a vacancy of B beside a vacancy of N in free-standing monolayer h-BN was studied in r²SCAN+rVV10 with spin–orbit coupling (remark: the conduction band edge is a weakly bound state; an unsure charge correction; such values missed their lab check), where its Ec − ε(−1/−2) equals -0.65 eV.